DFT results

At the r2SCAN+D3(BJ) level, P at the Se position (P_Se) (site 1 of 4) in yttrium selenide fluoride (P21/m) (12.5% P doping) (remark: doubtful: the moment doesn't fit the electron count, so bands are partly filled on this k-mesh) shows a net spin moment of the cell of 0.600 μB and a largest spin moment on one atom of 0.349 μB.

At the rVV10 level, a neutral Br vacancy (V_Br) (site 2 of 2) in titanium(II) bromide (C2/m) (36-atom host supercell) shows a net spin moment of the cell of 1 μB and a largest spin moment on one atom of 0.866 μB.

At the DFT (r2SCAN) level, Se at the I position (Se_I) in rock-salt lithium iodide (1/27 substitution) shows a net spin moment of the cell of 1 μB and a largest spin moment on one atom of 0.304 μB.

At the SCAN+rVV10 level, Nb substituting for Mg in MgO2 (Pa-3) (1 in 8) shows a net spin moment of the cell of 3 μB and a largest spin moment on one atom of 0.675 μB.